{"formula": "Ag3NbS4", "sg": "#215", "xc": "PBEsol", "mass density [g cm⁻³]": 4.327, "⟨d_NN⟩ [Å]": 2.398, "lattice constant a [Å]": 5.935, "mean bond length between the Ag site and its 4 nearest neighbours [Å]": 2.502}
{"formula": "ZnBC", "sg": "#187", "xc": "r²SCAN", "mass density [g cm⁻³]": 4.580, "⟨d_NN⟩ [Å]": 1.924, "lattice constant a [Å]": 2.679, "unit-cell parameter c [Å]": 5.144, "mean bond length between the Zn site and its 18 nearest neighbours [Å]": 2.894}
{"formula": "cobalt pentlandite (Co9S8)", "case": "-1% equibiaxial strain in (001)", "xc": "r²SCAN", "mass density [g cm⁻³]": 5.770, "⟨d_NN⟩ [Å]": 2.118, "minimum distance from S to its nearest neighbors [Å]": 2.071, "maximum first-shell bond length around sulfur [Å]": 2.350, "strain perpendicular to the (001) plane [%]": 0.775, "experimental value": "unstrained Co9S8 (Fm-3m): density = 5.321 g/cm³ (pycnometry)"}
{"formula": "TiCoZn2", "sg": "#123", "xc": "PBEsol", "mass density [g cm⁻³]": 7.566, "⟨d_NN⟩ [Å]": 2.516, "lattice constant a [Å]": 2.822, "unit-cell parameter c [Å]": 6.547, "mean bond length between the Co site and its 8 nearest neighbours [Å]": 2.445}
{"formula": "Se", "sg": "Pm-3m", "xc": "PBE+D3(BJ)", "mass density [g cm⁻³]": 6.021, "⟨d_NN⟩ [Å]": 2.793, "lattice constant a [Å]": 2.793, "minimum pair distance r_min around Se sites [Å]": 2.793, "experimental value": "Se (trigonal gray, P3121): density = 4.8088 g/cm³ (X-ray density)"}
{"formula": "ZnGa2SiO6", "sg": "#123", "xc": "PBEsol", "mass density [g cm⁻³]": 5.543, "⟨d_NN⟩ [Å]": 1.917, "lattice constant a [Å]": 3.586, "unit-cell parameter c [Å]": 7.664, "mean bond length between the Ga site and its 12 nearest neighbours [Å]": 2.606}
{"formula": "BaGa2B2", "sg": "I4/mmm", "xc": "PBE", "mass density [g cm⁻³]": 5.647, "⟨d_NN⟩ [Å]": 2.470, "lattice constant a [Å]": 3.918, "mean bond length between the Ga site and its 4 nearest neighbours [Å]": 2.274}
{"formula": "V4C3N", "sg": "#221", "xc": "PBEsol", "mass density [g cm⁻³]": 6.082, "⟨d_NN⟩ [Å]": 2.054, "lattice constant a [Å]": 4.108, "mean bond length between the V site and its 6 nearest neighbours [Å]": 2.054}
{"formula": "zinc blende FeN", "sg": "#216", "case": "-1.2% equibiaxial strain in (001)", "xc": "PBEsol", "mass density [g cm⁻³]": 6.357, "⟨d_NN⟩ [Å]": 1.810, "minimum distance from Fe to its nearest neighbors [Å]": 1.810, "maximum first-shell bond length around iron [Å]": 1.810, "strain perpendicular to the (001) plane [%]": 1.843}
{"formula": "Nb2Zr3Al", "sg": "#155", "xc": "PBEsol", "mass density [g cm⁻³]": 6.902, "⟨d_NN⟩ [Å]": 2.996, "lattice constant a [Å]": 5.214, "unit-cell parameter c [Å]": 14.91, "mean bond length between the Nb site and its 12 nearest neighbours [Å]": 3.024}
{"formula": "CdSSe4", "sg": "Pmn21", "xc": "PBEsol", "mass density [g cm⁻³]": 3.904, "⟨d_NN⟩ [Å]": 2.354, "lattice constant a [Å]": 7.586, "length of lattice vector b [Å]": 7.406, "unit-cell parameter c [Å]": 6.970, "mean first-shell distance at the Se site [Å]": 2.327}
{"formula": "WVS2Te2", "sg": "#187", "xc": "PBE+D3(BJ)", "mass density [g cm⁻³]": 7.613, "⟨d_NN⟩ [Å]": 2.547, "lattice constant a [Å]": 3.268, "unit-cell parameter c [Å]": 13.07, "mean bond length between the V site and its 6 nearest neighbours [Å]": 2.660}
{"formula": "MgTe", "sg": "#181", "xc": "PBEsol", "mass density [g cm⁻³]": 4.288, "⟨d_NN⟩ [Å]": 2.812, "lattice constant a [Å]": 4.413, "unit-cell parameter c [Å]": 10.46, "minimum pair distance r_min around Mg sites [Å]": 2.812, "experimental value": "MgTe (wurtzite, P63mc): density = 3.85 g/cm³"}
{"formula": "CuAl2B6", "sg": "#12", "xc": "PBEsol", "mass density [g cm⁻³]": 3.999, "⟨d_NN⟩ [Å]": 1.933, "lattice constant a [Å]": 8.266, "length of lattice vector b [Å]": 3.005, "unit-cell parameter c [Å]": 6.139, "conventional unit cell angle β [°]": 96.75}
{"formula": "KCuO", "sg": "P4/mmm", "xc": "PBE", "mass density [g cm⁻³]": 3.311, "⟨d_NN⟩ [Å]": 2.161, "lattice constant a [Å]": 4.057, "unit-cell parameter c [Å]": 3.615, "mean bond length between the K site and its 2 nearest neighbours [Å]": 2.869, "experimental value": "KCuO (KAgO type, I-4m2): density = 3.32 g/cm³ (X-ray density)"}
{"formula": "Sr2TiHfO6", "sg": "#123", "xc": "r²SCAN", "mass density [g cm⁻³]": 6.399, "⟨d_NN⟩ [Å]": 2.145, "lattice constant a [Å]": 5.660, "unit-cell parameter c [Å]": 4.031, "mean bond length between the Hf site and its 6 nearest neighbours [Å]": 2.040}